Calculated properties

Calculations on monoclinic In5GaAl4P6Sb4 in Cm with SG4 yield an energy of mixing ΔE_mix (reference states: In3Al2P3Sb2 and Ga3Al2P3Sb2, both in space group R3m) of 10.46 meV/atom.